According to DFT-HSE06, Ni7SiAl8 in Fd-3m (dopants far apart) (remark: doubtful: it includes the strain energy of another functional's geometry) has a pair interaction energy E_int (negative values indicate attraction) of 0.501 eV. According to DFT-r2SCAN, the (10-10) surface of SrCu3 in P63/mmc (10.8 Å film) (remark: doubtful) has an electronic density of states near the Fermi level (within about 0.2 eV) of 0.457 states/eV per atom. According to r2SCAN+rVV10, Nb2Co2GaSb in I-42d (remark: doubtful) has an effective mass of electrons of 0.30 mₑ. At the DFT-PBEsol level, Cu substituting for Ni (site 3 of 4) in CaY3Ni8 in Cm (1 in 24) shows an electronic density of states near the Fermi level (within about 0.4 eV) of 0.745 states/eV per atom.